{"compound": "theta-Al₂O₃", "space_group": "C2/m", "system": "Hf–Mg defect pair (Hf_Al–Mg_Al), charge -1, spin 1/2, on the Al site with 6 O at a mean 1.93 Å and the Al site with 6 O at a mean 1.93 Å, about C1 symmetry, nucleus: Al with 6 O at 1.82 to 1.94 Å, 3.04 Å from the atom with the most spin", "method": "DD-PBE0 on HSE06 geometries", "remark": "the isotropic part lacks core polarization", "isotropic ²⁷Al hyperfine coupling a [MHz]": 64.0, "axial ²⁷Al hyperfine coupling b (A∥ = a + 2b) [MHz]": 1.71}
{"compound": "antipolar Pbca phase of Hf₀.₅Zr₀.₅O₂ with Sr substituted on 3.12% of the cation sites and 1.56% of the O sites vacant for charge compensation", "system": "in-plane cell vectors of the polar phase's (111) plane scaled by +3% biaxial strain, own orientation of lowest energy, one special quasi-random Zr₁₆Hf₁₅SrO₆₃ cell", "method": "r2SCAN+rVV10", "volume per cation site [Å³]": 34.89, "mean in-plane stress (positive if tensile) [GPa]": 10.1}
{"compound": "initially bare W(110), then modified (added Cl: 1.2 per nm²)", "system": "recoil ejection of WCl from the surface, kick along the outward normal to the group WCl as a whole with ligands that it shared with its neighbours, which has 10 W-W and 2 Cl-W bonds to the surface and whose W lies 1.91 Å below the highest atom, 0.85 nm² cell at 0 K, one trajectory after a recoil of 11.95 eV", "method": "r2SCAN molecular dynamics", "rise of the WCl (at 16.49 fs) [Å]": 0.520, "rise of the WCl (at 34.4 fs) [Å]": 1.04, "rise of the WCl (at 53.82 fs) [Å]": 1.55, "rise of the WCl (at 74.73 fs) [Å]": 2.03, "rise of the WCl (at 100.56 fs) [Å]": 2.52, "rise of the WCl (at 135.76 fs) [Å]": 3.06}
{"compound": "H₂O* → OH* + H* on Mo(110) already carrying 1.7 × 10¹⁴ C₆H₆/cm²", "system": "slab cell with a surface area of 1.75 nm²", "method": "rev-vdW-DF2", "remark": "this method missed its lab check on clean surfaces' barriers", "activation barrier from the adsorbed reactant [eV]": 0.41, "reverse activation barrier from the separately adsorbed products [eV]": 1.79}
{"compound": "wurtzite GaN", "space_group": "P63mc", "system": "Ca on Ga's site next to P on N's site, net spin 1 μB at charge +2 and 0 μB at charge +1, in a metastable form at charge +2", "method": "DD-r2SCAN", "remark": "it has rearranged away from the named sites; one charge is never the lowest (negative U); such values missed their lab check", "vertical emission energy if radiative (electron capture at charge +2) [eV]": 2.61, "vertical photoionization energy (hole release from charge +2) [eV]": 1.08}
{"compound": "P21/c-phase Hf₀.₅Zr₀.₅O₂ doped with magnesium (3.12% of cations), with oxygen vacancies on 1.56% of oxygen sites for charge compensation and on another 1.56% without compensation", "system": "fully relaxed Zr₁₆Hf₁₅MgO₆₂ supercell, one special quasi-random structure", "method": "LDA", "remark": "not checked against measurements", "energy relative to the polar Pca21 phase [meV per formula unit]": -35.2}
{"compound": "hexagonal La₂O₃", "space_group": "P3̄m1", "system": "Fe-for-La substitution, charge +2, spin 7/2, about Cs symmetry, nucleus: O with 1 Fe at 1.91 Å and 3 La at 2.36 to 2.43 Å, 1.91 Å from the atom with the most spin", "method": "r2SCAN on HSE06 geometries", "quadrupole coupling eQVzz/h of ¹⁷O [MHz]": -1.96, "net spin on the atom (in its Voronoi cell) [electrons]": 0.213}
{"compound": "Ni₃Si", "space_group": "Pm3̄m", "system": "Ag solute, chemical potentials bounded by the elemental phases or spontaneous vacancy formation, competing compounds not considered", "method": "RPBE on r2SCAN geometries", "remark": "not checked against measurements", "equilibrium activation energy of diffusion as an interstitial, from its most stable site (Ni-rich) [eV]": 4.56, "equilibrium activation energy of diffusion as an interstitial, from its most stable site (Si-rich) [eV]": 4.82}
{"compound": "baddeleyite-type HfO₂", "system": "Bi-for-Hf substitution, charge 0, spin 1/2, about C1 symmetry, nucleus: O with 3 Hf at 2.15 to 2.22 Å, 1 Bi at 2.26 Å and 1 O at 2.47 Å, 2.26 Å from the atom with the most spin", "method": "r2SCAN on HSE06 geometries", "remark": "this charge is never the stable one; in a test radical the isotropic part was over 25% off the all-electron value", "isotropic ¹⁷O hyperfine coupling a [MHz]": -59.6, "axial ¹⁷O hyperfine coupling b (A∥ = a + 2b) [MHz]": -21.8}
{"compound": "ordered GeSe₀.₂₅S₀.₇₅", "space_group": "P1̄", "system": "Mo-for-Ge substitution, ordered alloy, Wyckoff position 2i, coordinated by 3 S at an average distance of 2.44 Å", "method": "r2SCAN+rVV10 with HSE06 band edges", "remark": "a charge may not be stable; less sure for a partly filled d or f shell", "transition level above valence band (0/-1) [eV]": 1.03, "transition level below conduction band (0/-1) [eV]": 0.59, "transition level above valence band (-1/-2) [eV]": 1.23, "transition level below conduction band (-1/-2) [eV]": 0.39}
{"compound": "reaction NiCp(NO)* → Ni(Cp)* + NO* on Si-terminated NiSi2(111) precovered with 7.8 Cl per nm²", "system": "slab cell with a surface area of 1.15 nm²", "method": "harmonic transition-state theory on r2SCAN+rVV10//rev-vdW-DF2", "remark": "the same calculation in rev-vdW-DF2 missed its lab check on clean surfaces' barriers; an adsorbed state may be short-lived; the surface itself rearranges; the layer rearranges into a higher form than its reference, and a lower one may exist; only an estimate, as no saddle converged; may be too fast, as any rise to the separated fragments isn't counted", "log10 of the forward rate constant in s⁻¹ (200 °C)": 1.4, "log10 of the forward rate constant in s⁻¹ (300 °C)": 2.9, "log10 of the forward rate constant in s⁻¹ (400 °C)": 4.0}
{"compound": "initially bare 4H-SiC(112̄0) slab + 3.7 F nm⁻²", "system": "1.07 nm² slab cell", "method": "RPBE//r2SCAN+rVV10", "remark": "r2SCAN+rVV10 missed its lab check on level shifts", "shift of the vacuum level from the unmodified surface (against the potential deep in the slab) [eV]": 0.66}
{"compound": "monoclinic ZrO2", "space_group": "P21/c", "system": "Mo on Zr's site, charge -1, spin 3/2, about C1 symmetry", "method": "PBEsol on HSE06 geometries", "net spin on all the Mo atoms [electrons]": 2.26, "net spin on all the O atoms [electrons]": 0.57, "net spin on all the Zr atoms [electrons]": 0.17}
{"compound": "initially bare Cu(110), then modified (added N: 5.6 per nm²)", "system": "recoil ejection of N from the surface, kick along the outward normal to the N atom, which has 4 N-Cu bonds to the surface and is outermost, 0.72 nm² cell at 0 K, one trajectory after a recoil of 5.747 eV", "method": "r2SCAN molecular dynamics", "kinetic energy of the N along the normal (at 6.21 fs) [eV]": 4.83, "kinetic energy of the N along the normal (at 13.36 fs) [eV]": 3.17, "kinetic energy of the N along the normal (at 21 fs) [eV]": 1.72, "kinetic energy of the N along the normal (at 34.05 fs) [eV]": 0.84, "kinetic energy of the N along the normal (at 50.71 fs) [eV]": 0.46, "kinetic energy of the N along the normal (at 73.17 fs) [eV]": 0.27}
{"compound": "Ga₂O₃ (amorphous)", "system": "Ga atom (with a share of the trapped electrons; neighbours O at 1.85, 1.89 and 1.97 Å; nearest metal Ga at 2.44 Å; 5.19 Å from the defect) at interstitial H (charge -1; as a hydroxyl; nearest metals Ga at 2.4 Å, Ga at 2.5 Å, Ga at 2.6 Å, Ga at 2.6 Å and Ga at 2.9 Å)", "method": "LAK on r2SCAN geometries", "remark": "such values missed their lab check; a learned potential made the glass; metals trap two of the electrons; includes a lasting rearrangement of the glass", "quadrupole coupling C_Q of ⁷¹Ga [MHz]": 27.7, "field-gradient asymmetry η": 0.88}
{"compound": "C₂H₄ adsorbate on D0₂₃-type ZrAl₃(110), Al termination", "method": "rev-vdW-DF2", "shortest bond from adsorbate C to surface Al [Å]": 2.00, "longest C-H bond length within the adsorbate [Å]": 1.11, "C-C bond length within the adsorbate [Å]": 1.54}
{"compound": "α-cristobalite SiO₂(101) with 4.9 × 10¹⁴ F atoms per cm²", "system": "ligand transfer F* + Si(CH3)3(OCH3) → OCH3* + SiF(CH3)3, which hands OCH3 to a top Si atom (originally bonded to 3 O and 1 F), 1.63 nm² slab cell", "method": "ωB97M-V//r2SCAN+rVV10", "remark": "r2SCAN+rVV10 missed its lab check on barriers; a higher saddle may lie on the way", "activation barrier (from the adsorbed state) [eV]": 1.10, "transition-state energy (relative to the separated reactants) [eV]": 0.62, "reverse barrier (from the adsorbed products) [eV]": 1.25, "overall barrier (largest rise from any state to a later one, desorption included) [eV]": 1.10}
{"compound": "an As vacancy with added NH near the interface of Al2O3 on As-terminated In0.5Ga0.5As(001)", "system": "1.1 Å into the In0.5Ga0.5As from interface 1, the upper As-terminated (001) face of In0.5Ga0.5As against Al2O3", "method": "HISS", "remark": "one site in one model; shallow levels aren't counted", "stable charge across the gap of In0.5Ga0.5As [e]": 1}
{"compound": "an extra Ir atom in amorphous LaAlO3", "system": "charge +1, Fermi level at mid-gap, mean over cells' lowest sites", "method": "r2SCAN", "remark": "not checked against measurements; a learned potential made the glass", "solution energy (against bulk Ir) [eV]": 2.85, "solution energy (against a free Ir atom) [eV]": -4.26}
{"compound": "InGaZnO₄ quenched into the amorphous state at 3 K ps⁻¹", "system": "Zn atom (bonded to 4 O; to 5 O without the defect; 3.36 Å from the defect) at an O vacancy holding two H (charge 0; as two H on metals; the missing O was bonded to 2 In and 2 Zn; nearest metals In at 2.0 Å, Zn at 2.0 Å, Zn at 2.2 Å, In at 2.7 Å and Ga at 3.3 Å)", "method": "r2SCAN", "remark": "such values missed their lab check; a learned potential made the glass", "quadrupole coupling C_Q of ⁶⁷Zn [MHz]": -26.6, "field-gradient asymmetry η": 0.44}
{"compound": "the aqueous cleavage of the Hf-O bond of Hf(OH)3-OY(OH)2(H2O) (a cluster model of doped or mixed HfO2) by H3PO4", "system": "3 further explicit waters, etchant at 1 mol/L, a path on which the metal first binds the new group", "method": "PBE0-D3(BJ)/SMD//B3LYP-D4", "remark": "this method missed its lab check; the change with temperature is unreliable; the metal has fewer neighbors than in many solids, so may react far more easily than its film; the metal may hold too few waters; ωB97M-V's barriers on metals are below measured ones; forms with a further bridge, which can be much lower, were left out", "log10 of the Eyring rate per bond in s⁻¹ (80 °C, 1 mol/L of etchant)": 5.1, "log10 of the Eyring rate per bond in s⁻¹ (160 °C, 1 mol/L of etchant)": 6.5}
{"compound": "Pd dissolved interstitially in amorphous silicon nitride SiN:H with 20% H", "system": "defect charge 0, ensemble average over cells", "method": "PBEsol on r2SCAN geometries", "remark": "not checked against measurements; the glass is a bond-switching model; the guest binds to a flaw of the glass in some cells", "barrier to migrate 10 Å from its lowest site [eV]": 1.53}
{"compound": "amorphous multicomponent oxide with In, Ga and Zn cations in a mole ratio of 2:1:2", "system": "O atom (of a hydroxyl; neighbours Zn at 2.06 Å (which has 4 O), In at 2.17 Å (6 O), In at 2.36 Å (4 O); H at 0.993 Å; 0.99 Å from the defect) at interstitial H (charge -1; as a hydroxyl; nearest metals In at 2.6 Å, Zn at 2.6 Å, Zn at 2.6 Å, In at 2.7 Å and In at 2.8 Å)", "method": "LAK ΔSCF on r2SCAN geometries", "remark": "a learned potential made the glass; it may ionize in a larger cell; metals trap two of the electrons, and in HSE06 such forms are almost never as stable as charge +1; without the cell's charged background, about 0.2 eV higher per unit of positive charge", "core-level O 1s binding-energy shift (relative to its element's mean in the defect-free film) [eV]": 0.96}
{"compound": "bond cleavage in (CH₃)₃CNH₂* to yield CH₃C(CH₂)(CH₃)NH₂* and H* on Rh(111) with an acetylacetonate adlayer of 1.9 ligands nm⁻²", "system": "1.57 nm² cell, acac: acetylacetonate", "method": "rev-vdW-DF2", "remark": "this method missed its lab check on clean surfaces' barriers", "activation barrier from the adsorbed reactant [eV]": 0.65}
{"compound": "ferroelectric Pca2_1 Hf₀.₅Zr₀.₅O₂(111) film sandwiched between Ru(0001) electrodes under short-circuit conditions", "system": "film of 6 cation layers, cation-ordered alloy, lattice-matched hcp Ru, sharp interfaces and one domain, cubic fluorite as the P = 0 reference, first metal plane of the top electrode made of Pt, P up, toward the top interface", "method": "PBEsol on r2SCAN+rVV10 geometries", "remark": "not checked against measurements", "shift of the top interface's electron barrier from the unmodified interface's [eV]": 0.08}
{"compound": "HfZrO4", "space_group": "Pc", "system": "W on Hf's site next to a vacancy of O, polar orthorhombic phase, Hf and Zr in alternate (001) planes, charge +1, spin 1/2, on the O site with 2 Hf and 2 Zr at a mean 2.19 Å, about C1 symmetry", "method": "r2SCAN on HSE06 geometries", "net spin on all the Hf atoms [electrons]": 0.01, "net spin on all the O atoms [electrons]": 0.19, "net spin on all the W atoms [electrons]": 0.78, "net spin on all the Zr atoms [electrons]": 0.01}
{"compound": "Al₂O₃/Al₀.₂₅Ga₀.₇₅N(0001) interface", "system": "O atom (bonded to 4 Al at 1.83 to 1.98 Å; 2.4 Å from the defect's centre; 2.7 Å into the amorphous Al2O3 from the interface at the Ga face (0001) of Al0.25Ga0.75N) at an O vacancy with added F (charge +1; 0.8 Å into the amorphous Al2O3 from the interface at the Ga face (0001) of Al0.25Ga0.75N) in a stack", "method": "HSE06 ΔSCF", "remark": "atoms' shifts narrowly missed their lab check; one small model of the interface; the glass has partly ordered", "core-level O 1s binding-energy shift (relative to the same atom without the defect) [eV]": 0.73}
{"compound": "diamond cubic Si", "space_group": "Fd-3m", "system": "Bi on Si's site, charge 0, spin 1/2, about Td symmetry, nucleus: Bi with 4 Si at 2.63 Å, part of the defect, 2.63 Å from the atom with the most spin", "method": "DD-PBE0 on HSE06 geometries", "remark": "the cell is far too small for this state; the isotropic part lacks core polarization", "isotropic ²⁰⁹Bi hyperfine coupling a [MHz]": 3019, "axial ²⁰⁹Bi hyperfine coupling b (A∥ = a + 2b) [MHz]": 0.00}
{"compound": "wurtzite-phase Al₀.₆₇Sc₀.₃₃N(0001) layer between two tungsten (110) contacts held at the same potential", "system": "8 cation planes thick, ordered alloy with zigzag chains of the rarer cation, bcc W strained to fit the film, abrupt single-domain model, with 1/3 N added for each outermost cation at its top interface, polarized away from the top interface, planes counted from the interface that the polarization points away from", "method": "r2SCAN+rVV10", "remark": "not checked against measurements", "density of states at the Fermi level in cation plane 7 [per eV per cation]": 0.0095, "density of states at the Fermi level in cation plane 8 [per eV per cation]": 0.044}
{"compound": "amorphous multicomponent oxide with In, Ga and Zn cations in a mole ratio of 3:2:1", "system": "O atom (bonded to 3 In and 1 Ga; 3.52 Å from the defect) at an O vacancy (charge 0; the missing O was bonded to 3 In; nearest metals In at 1.9 Å, In at 1.9 Å, In at 2.5 Å, In at 3.0 Å and Ga at 3.4 Å)", "method": "r2SCAN", "remark": "such values missed their lab check; a learned potential made the glass", "quadrupole coupling C_Q of ¹⁷O [MHz]": -2.27, "field-gradient asymmetry η": 0.68}
{"compound": "the aqueous cleavage of the Al-N bond of AlCl2(H2O)-NH2 (a cluster model of AlN) by HBr", "system": "3 further explicit waters, etchant at 1 mol/L, its parts already together, a path on which the metal first binds the new group", "method": "ωB97M-V/SMD//B3LYP-D4", "remark": "this method missed its lab check; the metal has fewer neighbors than in many solids, so may react far more easily than its film; the metal may hold too few waters; ωB97M-V's barriers on metals are below measured ones", "Gibbs energy barrier at 25 °C (largest rise from the reactants or any minimum reached first) [kJ/mol]": 93.0, "log10 of the Eyring rate per bond in s⁻¹ (25 °C, 1 mol/L of preassociated etchant)": -3.5}
{"compound": "HfO₂:La (Pca2₁, 12.5% cation-site substitution, 3.12% of O sites vacant for charge balance)", "system": "(111) film, ε_xx = ε_yy = 0%, single SQS cell (Hf₂₈La₄O₆₂), lowest unconstrained switching pathway found, 32 f.u. switched", "method": "HSE06 on r2SCAN+rVV10 geometries", "computed band gap (at the transition state) [eV]": 5.3}